| formula | system | functional | remark | relative energy of the final state (zero = neutral passivated site alone + HCl gas) [eV] |
|---|---|---|---|---|
| dangling bond on a Ga atom back-bonded to two As and one O, near the interface between Al2O3 and In0.5Ga0.5As(001) terminated by cations | 0.5 Å into the In0.5Ga0.5As from interface 1, the upper cation-terminated (001) face of In0.5Ga0.5As against Al2O3, total charge 0, reaction: among the atoms of Ga-H + HCl, a step that breaks Cl-H and forms In-Cl, Al-O and H-H | r²SCAN+rVV10 | one path at one site in one model; the H2 is bound to the site; the products have a lower arrangement; not checked against measurements | -0.40 |